{"formula": "Zr2TiC3", "sg": "Immm", "xc": "PET-MAD-S 1.6 (machine-learned potential)", "E_form [eV/atom]": -1.00}
{"formula": "Hg4ZnSSe4", "sg": "R3m", "case": "on the lattice of Cd4ZnSSe4", "xc": "DFT (r2SCAN)", "wavenumber of the lowest-lying optical phonon at the Brillouin zone centre (negative if imaginary) [cm⁻¹]": 14.41}
{"formula": "LiCaCoH6", "sg": "F-43m", "case": "-2% biaxial strain in the (110) plane", "xc": "M11-L", "theoretical energy gap [eV]": 3.96}
{"formula": "SrIrGa3", "sg": "I4mm", "xc": "DFT (LDA)", "cell volume per atom [Å^3/atom]": 19.4}